First-principles data

| Compound | Symmetry | Method | CBM effective mass [m0] | experimental value |
|---|---|---|---|---|
| GaFeO3 | No. 1 | r2SCAN+U | 27.00 | - |
| 18H-SiC | P3m1 | DFT-r2SCAN | 0.53 | SiC (alpha, wurtzite, P63mc): electron mass 0.6 m_e (300 K) |
| ZnCsPO4 | No. 14 | DFT-r2SCAN | 0.47 | - |
| CdBa2S2I2 | No. 139 | r2SCAN+rVV10 | 0.35 | - |
| CuNaF2 | No. 166 | DFT-r2SCAN | 1.20 | - |
| La2Ca3SrSb2O12 | No. 1 | DFT-r2SCAN | 0.66 | - |
| Pd3NiK3O8 | No. 12 | r2SCAN+U | 2.90 | - |
| Mn3Cr2Sn(PO4)6 | P1 | r2SCAN+U | 6.80 | - |
| ThCaK2Te4 | No. 10 | r2SCAN+rVV10 | 0.75 | - |
| IrLiCs2F6 | No. 225 | DFT-r2SCAN | 2.70 | - |
| Ba5As3H | P63/mcm | r2SCAN+rVV10 | 0.60 | - |
| C10H10F6N2PPd | No. 2 | r2SCAN+rVV10 | 18.00 | - |